DFT results

* strontium titanium ruthenium oxide (Sr₃Ti₂RuO₉) [No. 164], Rb at the Sr position (site 2 of 2), sublattice concentration 1/6: PBEsol+DMFT largest local d moment surviving at long times in the paramagnet 2.360 μ_B, max. instantaneous d moment 2.673 μ_B